## Cu₂Se₃S (No. 6)
r2SCAN meta-GGA results
bulk elastic modulus: 75 GPa

## Ta3CoAl2C (Fd-3m)
r2SCAN meta-GGA results
DOS(EF) (with SOC): 0.37 per eV per atom
cohesive energy per atom with spin-orbit coupling (SOC): 6.61 eV per atom

## TiMo₅Ga₂ (No. 115)
r2SCAN meta-GGA results
electron occupation of the 3d subshell per titanium atom: 2.9
normalized first moment of the occupied Ti 3d projected density of states about EF: -1.66 eV
electron occupation of the 4d subshell per molybdenum atom: 5.3
normalized first moment of the occupied Mo 4d projected density of states about EF: -2.29 eV
electron occupation of the 4s subshell per gallium atom: 1.0
normalized first moment of the occupied Ga 4s projected density of states about EF: -7.34 eV

## Tl₃Ce₃GeS₈ (No. 166)
r²SCAN+rVV10 results
nearest-neighbour bond length d(Ge–S): 2.72 Å
nearest-neighbour bond length d(Ce–S): 2.75 Å
nearest-neighbour bond length d(Tl–S): 3.18 Å

## K₃AcBr₆ (No. 14)
r²SCAN+rVV10 results
principal EFG component Vzz at the Ac site: 3.75 ×10²¹ V/m²
(Vxx − Vyy)/Vzz at the Ac site: 0.49

## Ni2Pt8Cu (C2/m)
r2SCAN meta-GGA results
average atomic basin volume of nickel from Bader analysis: 9.9 Å³
average atomic basin volume of platinum from Bader analysis: 15.9 Å³
average atomic basin volume of copper from Bader analysis: 10.1 Å³

## Sc₄Au₃In (No. 166)
r2SCAN meta-GGA results
DOS(EF) (with SOC): 0.61 per eV per atom

## CaRu₂Ga₃ (No. 191)
r2SCAN meta-GGA results
reflectance at 450 nm: 39 %
reflectance at 550 nm: 41 %
reflectance at 633 nm: 40 %
reflectance at 650 nm: 41 %

## GaSbF₆ (No. 12)
r2SCAN meta-GGA results
energy offset between the first and second valence bands: 2.66 eV

## Zn₃In₂O₆ (No. 11)
HSE06 hybrid DFT results
calculated smallest direct gap: 2.41 eV
calculated band gap with SOC: 2.38 eV
lab value: Zn3In2O6 (lamellar, wurtzite-type ZnO slabs interspersed with InO3 lamella, R-3m): band gap 2.6 eV

## HgCdSnSe₄ (No. 82)
r²SCAN with spin–orbit coupling results
SOC-corrected r2SCAN band gap: 0.74 eV

## BaFeRuP₂ (No. 119)
r2SCAN meta-GGA results
slope of ln(magnetic moment) vs. ln(volume): 1.98
bulk modulus of elasticity: 78.3 GPa

## K4U3NbO12 (Im-3m)
r²SCAN+U results
electron occupation of the 3p subshell per potassium atom: 6.0
centre of gravity of the occupied K 3p states with respect to the top of the valence band: -12.62 eV
electron occupation of the 6d subshell per uranium atom: 1.6
centre of gravity of the occupied U 6d states with respect to the top of the valence band: -3.88 eV
electron occupation of the 5f subshell per uranium atom: 2.6
centre of gravity of the occupied U 5f states with respect to the top of the valence band: -1.56 eV

## NaPuTeSe (No. 160)
r²SCAN+rVV10 results
E_above_hull: 7 meV/atom
cohesive energy (E_coh): 4.07 eV per atom
density ρ: 6.72 g/cm³
ΔHf (incl. SOC): -1.533 eV per atom

## Ag₅AlF₈ (No. 82)
HSE06 hybrid DFT results
calculated smallest direct gap: 2.36 eV
calculated band gap with SOC: 2.21 eV

## MgPt (No. 221)
r2SCAN meta-GGA results
electron occupation of the 5d subshell per platinum atom: 9.4
normalized first moment of the occupied Pt 5d projected density of states about EF: -3.45 eV

## C34H22S4 (C2/m)
r²SCAN+rVV10 results
electron occupation of the 2p subshell per carbon atom: 3.1
electron occupation of the 1s subshell per hydrogen atom: 0.7
centre of gravity of the occupied H 1s states with respect to the top of the valence band: -6.96 eV
electron occupation of the 3p subshell per sulfur atom: 3.9
centre of gravity of the occupied S 3p states with respect to the top of the valence band: -4.53 eV

## Tl2TeI2Cl4 (I4/m)
r²SCAN with spin–orbit coupling results
spin-splitting energy ΔE (VB): 0.00 meV
k-linear spin-splitting coefficient of the valence band: 0.00 eV Å
conduction-band spin splitting Δc: 0.00 meV
k-linear conduction-band spin-splitting coefficient: 0.00 eV Å

## KClO₃ (No. 62)
r²SCAN with spin–orbit coupling results
spin-splitting energy ΔE (VB): 0.00 meV
k-linear spin-splitting coefficient of the valence band: 0.00 eV Å
conduction-band spin splitting Δc: 0.00 meV
k-linear conduction-band spin-splitting coefficient: 0.00 eV Å

## NiRh₄Zn₂Ge (No. 123)
r2SCAN meta-GGA results
average atomic basin volume of nickel from Bader analysis: 10.6 Å³
average atomic basin volume of rhodium from Bader analysis: 15.6 Å³
average atomic basin volume of zinc from Bader analysis: 10.1 Å³
average atomic basin volume of germanium from Bader analysis: 11.9 Å³

## MnP₅O₁₅ (No. 11)
r²SCAN+U+rVV10 results
average atomic basin volume of manganese from Bader analysis: 6.5 Å³
average atomic basin volume of phosphorus from Bader analysis: 2.9 Å³
average atomic basin volume of oxygen from Bader analysis: 16.4 Å³

## K6(SeO5)(SeO4) (P41212)
r²SCAN shifted to the HSE06 gap results
RI (long-wavelength limit): 1.63
high-frequency dielectric constant: 2.65
index of refraction n for 589 nm light: 1.64
zero-frequency electronic birefringence Δn(0): 0.009
double refraction for 589 nm light: 0.010
Abbe number Vd: 49

## Mg₈In₃Bi₂ (No. 65)
r2SCAN meta-GGA results
principal EFG component Vzz at the Bi site: 14.1 ×10²¹ V/m²
(Vxx − Vyy)/Vzz at the Bi site: 0.72
unsigned quadrupole coupling constant (QCC) of Bi: 144 MHz
Bi NQR frequency ν_NQR (highest line): 22.9 MHz

## SrCa2Pd6Pt3 (R-3m)
r2SCAN meta-GGA results
imaginary part of the interband dielectric function at 3 eV: 10
imaginary part of the interband dielectric function at 5 eV: 5.2

## K3Mn2SnBr9 (P-3m1)
r²SCAN+U+rVV10 results
electron occupation of the 3p subshell per potassium atom: 6.0
centre of gravity of the occupied K 3p states with respect to the top of the valence band: -13.67 eV
electron occupation of the 3d subshell per manganese atom: 5.2
centre of gravity of the occupied Mn 3d states with respect to the top of the valence band: -3.86 eV
electron occupation of the 5s subshell per tin atom: 1.9
centre of gravity of the occupied Sn 5s states with respect to the top of the valence band: -4.97 eV

## MnGe₂O₆ (No. 136)
r²SCAN+U results
Weiss temperature: 15 K

## C₁₀H₁₅Cl (No. 2)
r²SCAN+rVV10 results
density of states effective mass for electrons: 0.93 m_0
effective density of states in the conduction band at 300 K: 2.3e+19 per cm³
gap to the next-higher conduction band: 0.35 eV
effective mass of holes: 2.9 m_0
hole DOS mass mdh: 3.4 m_0
NV (300 K): 1.6e+20 per cm³

## Sr₃FeO₄F (No. 140)
r²SCAN+U results
electron effective mass in the ab plane: 32 m_0
me* along c: 18 m_0

## K₂NaRhF₆ (No. 225)
r2SCAN meta-GGA results
average atomic basin volume of potassium from Bader analysis: 19.1 Å³
average atomic basin volume of sodium from Bader analysis: 7.2 Å³
average atomic basin volume of rhodium from Bader analysis: 11.5 Å³
average atomic basin volume of fluorine from Bader analysis: 14.6 Å³

## TiCo2Sn2 (Pmmn)
r2SCAN meta-GGA results
net μ_spin (SOC): 0.68 μB per formula unit

## Sc2Ag (Cmcm)
r2SCAN meta-GGA results
resistivity–mean free path product along the worst axis: 17.1 ×10⁻¹⁶ Ω m²

## Sr₃PoO₆ (No. 14)
r²SCAN with spin–orbit coupling results
spin-splitting energy ΔE (VB): 0.00 meV
k-linear spin-splitting coefficient of the valence band: 0.00 eV Å
conduction-band spin splitting Δc: 0.00 meV
k-linear conduction-band spin-splitting coefficient: 0.00 eV Å